First-principles data

crystal, space group, system, functional, remark, result, experimental value
Hf2N2S, P-3m1, -, PET-MAD-S 1.6 (machine-learned potential), -, "lattice thermal conductivity at 300 K, averaged over x, y and z 11.60 W/mK; κ_L perpendicular to c at 300 K 13.59 W/mK; lattice thermal conductivity in the c direction at 300 K 7.622 W/mK; mean phonon thermal conductivity κ_ph at 300 K, excluding phonon-isotope scattering 11.72 W/mK", -
Cd3HgSe4, R3m, -, PBEsol, doubtful, "lattice thermal conductivity at 300 K, averaged over x, y and z 2.149 W/mK; lattice thermal conductivity in the c direction at 300 K 1.538 W/mK; mean phonon thermal conductivity κ_ph at 300 K, excluding phonon-isotope scattering 2.183 W/mK", -
MgZnO2, Cmmm, +1.5% biaxial strain in the (001) plane, r²SCAN, -, "lattice thermal conductivity at 300 K, averaged over x, y and z 29.33 W/mK; mean phonon thermal conductivity κ_ph at 300 K, excluding phonon-isotope scattering 31.06 W/mK", -
zinc oxide, F-43m, -, PBEsol, -, "lattice thermal conductivity at 300 K, averaged over x, y and z 51.18 W/mK; mean phonon thermal conductivity κ_ph at 300 K, excluding phonon-isotope scattering 57.49 W/mK", "ZnO (hexagonal, P63mc): thermal conductivity = 54 W/(m K) (300 K, mean over crystal axes)"